{"compound": "HgCdTe₂", "space_group": "Cm", "system": "Te monovacancy, 2a site at (0.44, 0, 0.81)", "method": "r2SCAN+rVV10 with HSE06 band edges", "remark": "further charges may be stable", "(+2/0) charge transition level above the VBM [eV]": 0.39, "(+2/0) charge transition level below the CBM [eV]": 0.34}